WC predicts that GdScO3 [Pnma] (+3% uniaxial strain along [100]) has a magnetic moment of 1.40 Bohr magnetons per atom.

DFT (PBE) gives BaNiOSe [Cmcm] a maximum first-shell Se–neighbour separation r_max of 2.351 angstrom.

rSCAN gives Ge5HfN8 [Pm] (remark: doubtful) a hole conductivity effective mass (directional harmonic mean) of 1.619 mₑ.

DFT (PBEsol) predicts that Ca3Zn4As4 [Immm] (P = 2.5 GPa) has a V/N of 19.2 Å^3/atom.

LAK gives NbSi3C2Ge2 [Cm] (remark: doubtful: it includes the strain energy of another functional's geometry) a formation energy from the elements of 0.16 eV atom⁻¹.

PBE+U gives K2TaVO6 [Amm2] ((001)-plane biaxial strain: -2.25%) (remark: doubtful) a hole conductivity effective mass (directional harmonic mean) of 1.458 mₑ.

DFT-LDA gives ordered Cd0.5Mg0.5S0.5Se0.5 [Pmm2] a theoretical band gap of 1.57 eV.

PET-MAD-S 1.6+D3(BJ) (machine-learned potential) gives CuHFCl [R3m] ((0001)-plane biaxial strain: +2%) an elastic strain energy of 3.893 meV per atom and a mean biaxial stress (tension positive) of 1.821 GPa.

spline MEAM (force field) predicts that Si (elemental silicon) [Ia-3] has a VRH shear modulus G of 83.14 GPa, a modulus of elasticity (Hill average) of 213.5 GPa, a ΔE relative to C2/m of 24.96 meV per atom, a Hill-averaged Poisson ratio of 0.284, an empirically estimated Vickers hardness of 12.55 GPa and a longitudinal wave speed cL in a polycrystal of 10.08 km s⁻¹. In experiments on Si (Fd-3m), the shear modulus is 64 GPa (300 K), the Poisson's ratio is 0.28 (298 K), the Knoop hardness is 10.79 GPa (298 K) and the longitudinal speed of sound is 8.95 km/s (298 K, isotropic average from elastic moduli). In experiments on Si (phase not stated), the Young's modulus is 164 GPa (polycrystal, indentation modulus, as-grown fluidized-bed granules, nanoindentation).

HSE06 hybrid DFT gives a nanosheet of VPtS2Se2 a maximum atom-resolved spin moment of 1.266 Bohr magnetons.

DFT (PBE) predicts that Mg3Mn20B6 [Fm-3m] has an a-axis lattice constant of 10.70 angstrom.

DFT (PBE) gives InAl2P3 [P3m1] (at 8 GPa) a low-frequency dielectric constant of 10.8.